First-principles data

Formula; Symmetry; Method; Result
Mg₂KCs₂I₇; No. 139; r²SCAN+rVV10; "theoretical least direct gap 2.89 eV; theoretical band gap with spin-orbit coupling 2.26 eV"
Rb2USnS4; P2/m; r²SCAN+rVV10; "energy above hull 3 meV/atom; cohesive energy 4.34 eV/atom; density 4.80 g/cm³; formation energy with spin-orbit coupling -1.399 eV/atom"